Calculated properties

hexagonal Ni3N, nickel-site aluminum, substitution level 1/18 by MACE-MPA-0 (machine-learned potential) => substitution energy -1.23 eV
MgLa3Bi5 (P63/mcm), Ge substituting for Bi (8-fold site), 1 in 20 by DFT (PBEsol) => substitution energy 0.65 eV
MgB7 (Imma), magnesium-site barium (12-fold site), substitution level 1/4 by DFT (PBEsol) => substitution energy 6.89 eV
Ni6Zn2C (Fm-3m), zinc-site silver, substitution level 1/8 by HSE06 hybrid DFT (remark: doubtful: it includes the strain energy of another functional's geometry) => substitution energy 1.93 eV
Mg2MoPd9 (P4/mmm), magnesium-site indium, substitution level 1/8 by r2SCAN meta-GGA => substitution energy -0.10 eV
L12 Ni3Si, nickel-site copper, substitution level 1/24 by HSE06 hybrid DFT (remark: doubtful: it includes the strain energy of another functional's geometry) => substitution energy 0.22 eV
SnGe12Si3 (Pm), germanium-site phosphorus (site 12 of 12), substitution level 1/24 by DFT-LDA (remark: doubtful: it includes the strain energy of another functional's geometry) => substitution energy 0.06 eV
CoN2O2I (Pnma), nitrogen-site sulfur (site 1 of 2), substitution level 1/16 by rVV10 (remark: doubtful: the cell isn't fully relaxed) => substitution energy -0.07 eV
Heusler ZrCo2Al, aluminum-site gallium, substitution level 1/8 by r2SCAN+rVV10 => substitution energy 0.30 eV
TiAl3-type Pd3In, indium-site copper, substitution level 1/8 by MACE-MPA-0 (machine-learned potential) => substitution energy 1.61 eV
α-Zn3P2 (P4_2/nmc), zinc-site iridium (site 1 of 3), substitution level 1/24 by r2SCAN meta-GGA => substitution energy 1.33 eV
ScTiAl6 (P4/mmm), aluminum-site silicon (next to 8 Al, 2 Sc and 2 Ti), substitution level 1/24 by r2SCAN-L (remark: doubtful: it includes the strain energy of another functional's geometry) => substitution energy 0.62 eV
MnFe3 (P6_3/mmc), iron-site ruthenium, substitution level 1/18 by AM05 (remark: doubtful: it includes the strain energy of another functional's geometry) => substitution energy 0.31 eV
CoPd3Si4 (Pm), Ga substituting for Si (site 4 of 4), 1 in 16 by DFT (PBEsol) => substitution energy 0.10 eV
AlB2-type VB2 (P6/mmm), vanadium-site lutetium, substitution level 1/8 by MACE-MPA-0 (machine-learned potential) => substitution energy 0.89 eV
W3MoSe7Te (Pm), selenium-site antimony (site 5 of 7), substitution level 1/28 by HSE06+D3(BJ) (remark: doubtful: the cell isn't fully relaxed) => substitution energy 2.33 eV